crystal & case & method & remark & shortest Ru–Al bond [Å] & d_max(Ru–Al) [Å] & shortest Ru–Ru bond length [Å] & length of the longest ruthenium–ruthenium bond [Å] & substrate–adsorbate bond distance d(Ru–F) [Å] \\
\hline
RuAl(110) (clean surface) & surface Ru atom (bonded to 6 Al and 4 Ru, and to F of the adsorbate; level with the adsorbate-free surface's top heavy atom) beside intact adsorbed WF6, surface coverage 1.00 nm⁻² & r2SCAN+rVV10 & partly dissociated, with a bond stretched by over 18%; at best metastable, as a reacted form is lower & 2.56 & 2.63 & 2.93 & 3.03 & 2.28 \\